[r²SCAN+rVV10] bare W(110), full inhibitor layer of (dimethylamino)dimethyl(3,3,3-trifluoropropyl)silane (bound by SiMe2(C2H4CF3)(NMe2) → SiC6H13NF3* + CH3*), 1.48 nm² cell, 1.3 molecules per nm² (remark: this form may be reached only by further steps): mean interatomic distance of the Si-W bonds to the surface = 2.72 Å, mean interatomic distance of the N-W bonds to the surface = 2.27 Å, average Bader partial charge of the largest surface-bound fragment of a molecule = -0.40 e, dipole moment change per cell with respect to the uninhibited surface (positive end outward = positive) = 0.79 e Å